Calculated properties

Formula; Space group; Theory; Result
SrNbNO2; P4mm, tetragonal; PET-OMAD-S (machine-learned potential); mean atomic volume 13.6 A^3/atom
ordered GaSe0.5S0.5; R3m, rhombohedral; SevenNet-l3i5+D3(BJ) (machine-learned potential); minimum optical phonon frequency ω_min at the Γ point (imaginary modes negative) 14.69 cm⁻¹